Formula  Symmetry  Theory  Remark  Result
Al₃Se₂  R3̄m, no. 166  MACE-MPA-0 (machine-learned potential)  -  elastic constant C44 23.55 GPa; Poisson's ratio (Hill average) 0.290; longitudinal speed of sound in a polycrystal 4.422 km/s; transverse speed of sound in a polycrystal 2.405 km/s; elastic Debye temperature 294.7 K
AsFeNb  P6̄2m, no. 189  PET-OMat-S (machine-learned potential)  not the ground state  elastic constant C44 87.00 GPa; Poisson's ratio (Hill average) 0.294; longitudinal speed of sound in a polycrystal 5.391 km/s; transverse speed of sound in a polycrystal 2.912 km/s; elastic Debye temperature 398.4 K
Co₂GeMg₂  P4/mbm, no. 127  r²SCAN  doubtful  elastic constant C44 52.11 GPa; Poisson's ratio (Hill average) 0.282; longitudinal speed of sound in a polycrystal 5.782 km/s; transverse speed of sound in a polycrystal 3.184 km/s; elastic Debye temperature 431.3 K
Co₂Hf₃Mn  P3̄m1, no. 164  PET-OMat-S (machine-learned potential)  -  elastic constant C44 78.06 GPa; Poisson's ratio (Hill average) 0.305; longitudinal speed of sound in a polycrystal 4.452 km/s; transverse speed of sound in a polycrystal 2.358 km/s; elastic Debye temperature 313.9 K
C4Cl3CoO4Ge  R3  PET-OMAD-S+D3(BJ) (machine-learned potential)  -  elastic constant C44 3.50 GPa; Poisson's ratio (Hill average) 0.303
NiPdPtSi₃Zr₃  P6̄2m, no. 189  MACE-MPA-0 (machine-learned potential)  -  elastic constant C44 68.56 GPa; Poisson's ratio (Hill average) 0.346; longitudinal speed of sound in a polycrystal 5.387 km/s; transverse speed of sound in a polycrystal 2.616 km/s; elastic Debye temperature 345.1 K
CaSnSeO6  P312  SevenNet-l3i5 (machine-learned potential)  -  elastic constant C44 35.65 GPa; Poisson's ratio (Hill average) 0.302; longitudinal speed of sound in a polycrystal 5.842 km/s; transverse speed of sound in a polycrystal 3.110 km/s; elastic Debye temperature 437.4 K
PdRh₄Si₂  R3̄m, no. 166  MACE-MPA-0 (machine-learned potential)  -  elastic constant C44 79.65 GPa; Poisson's ratio (Hill average) 0.423; longitudinal speed of sound in a polycrystal 5.002 km/s; transverse speed of sound in a polycrystal 1.831 km/s; elastic Debye temperature 254.3 K
K5CoSeO2  P4/mmm  MACE-MPA-0 (machine-learned potential)  -  elastic constant C44 4.18 GPa; Poisson's ratio (Hill average) 0.314; longitudinal speed of sound in a polycrystal 3.611 km/s; transverse speed of sound in a polycrystal 1.881 km/s; elastic Debye temperature 206.7 K
C₂GaTi₃ MAX phase  -  PET-OMAD-S (machine-learned potential)  -  elastic constant C44 117.7 GPa; Poisson's ratio (Hill average) 0.207; longitudinal speed of sound in a polycrystal 7.593 km/s; transverse speed of sound in a polycrystal 4.617 km/s; elastic Debye temperature 659.3 K
BMg₃N₃  P4/mmm, no. 123  PET-MAD-S 1.6 (machine-learned potential)  -  elastic constant C44 22.67 GPa; Poisson's ratio (Hill average) 0.301; longitudinal speed of sound in a polycrystal 8.268 km/s; transverse speed of sound in a polycrystal 4.413 km/s; elastic Debye temperature 666.2 K
BCaN₃Sr₂  P4/mmm, no. 123  MACE-MPA-0 (machine-learned potential)  -  elastic constant C44 17.60 GPa; Poisson's ratio (Hill average) 0.331; longitudinal speed of sound in a polycrystal 5.502 km/s; transverse speed of sound in a polycrystal 2.765 km/s; elastic Debye temperature 358.9 K